| Compound | Symmetry | Case | lab value | Method | Remark | Result |
|---|---|---|---|---|---|---|
| ordered Sn0.5Ge0.5O2(1 0 0) surface | Cmmm, orthorhombic | film thickness 9.7 Å | - | PET-OMat-S+D3(BJ) (machine-learned potential) | - | γ_surf 1.37 J m⁻² |
| Ge2SiC | P-4m2 | - | - | rev-vdW-DF2 | - | density of states within about 0.4 eV of the Fermi energy 0.070 states/eV per atom |
| hexagonal Na3Sb(0001) surface | P6_3/mmc, hexagonal | film thickness 19.1 Å | bulk Na3Sb (α, P63/mmc): band gap 1.1 eV | PBE+D3(BJ) | - | calculated band gap Eg 0.55 eV |
| K3BiS4 | Cmc2_1, orthorhombic | - | - | PBE+D3 | doubtful | cell volume per atom 29.4 A^3/atom |
| Na4Br3F | Pm-3m, cubic | - | - | PBE | - | cell volume per atom 24.7 A^3/atom |
| SrZrB4C4 | P4/m, tetragonal | Ba incorporated on the Sr sublattice (Ba_Sr), site fraction 1/4 | - | LDA | doubtful: it includes the strain energy of another functional's geometry | substitution energy E_sub 1.37 eV |
| Cd4SSeTe2(0 1 0) surface | Cm, monoclinic | film thickness 11.0 Å | - | PBEsol | - | VBM depth below vacuum 5.43 eV |
| SnSSe | - | sheet | - | HSE03 | doubtful | E_vac − E_CBM 5.33 eV |